First-principles data

formula  symmetry  system  theory  atomic volume [A^3/atom]
germyl chloride  Cmc2$_{1}$  pressure: 6 GPa  PET-OMat-S+D3(BJ) (machine-learned potential)  11.8